DFT results

a free-standing (001) film of 8 cation layers cut from antipolar orthorhombic (Pbca) ZrO2, indexed on a 10.1 × 5.3 × 5.1 Å cell, bare by r²SCAN+rVV10 (remark: not checked against measurements) → average Bader charge per cation in cation layer 1 from each surface, both sides averaged 2.59 e, average Bader charge per cation in cation layer 2 from each surface, both sides averaged 2.67 e, average Bader charge per cation in cation layer 3 from each surface, both sides averaged 2.68 e, average Bader charge per cation in cation layer 4 from each surface, both sides averaged 2.68 e
slab model of the cubic HfO2 (111) surface (Fm-3m, free-standing, 5 cation layers), bare slab, symmetry preserved by r²SCAN+rVV10 (remark: not checked against measurements; keeps its phase only while its symmetry is held) → average Bader charge per cation in cation layer 1 from each surface, both sides averaged 2.68 e, average Bader charge per cation in cation layer 2 from each surface, both sides averaged 2.70 e, average Bader charge per cation in cation layer 3 from each surface, both sides averaged 2.70 e
a free-standing (112) film of 8 cation layers cut from tetragonal (P42/nmc) Hf0.5Zr0.5O2, indexed on a 3.6 × 3.6 × 5.2 Å cell, Hf and Zr in alternate planes, with 3 × (O replaced by 2 F) on each face per 37 Å² cell by r²SCAN+rVV10 (remark: not checked against measurements; the film left that phase as it relaxed, and what it became depends on the search) → average Bader charge per cation in cation layer 1 from each surface, both sides averaged 2.74 e, average Bader charge per cation in cation layer 2 from each surface, both sides averaged 2.70 e, average Bader charge per cation in cation layer 3 from each surface, both sides averaged 2.70 e, average Bader charge per cation in cation layer 4 from each surface, both sides averaged 2.66 e
unsupported (0001) slab of corundum-type α-Ga2O3 (space group R-3c) containing 6 cation layers, indexing cell 5.0 Å × 5.0 Å × 13.4 Å, HF uptake of 1 per 22 Å² per side by r²SCAN+rVV10 (remark: not checked against measurements) → average Bader charge per cation in cation layer 1 from each surface, both sides averaged 1.97 e, average Bader charge per cation in cation layer 2 from each surface, both sides averaged 1.98 e, average Bader charge per cation in cation layer 3 from each surface, both sides averaged 1.97 e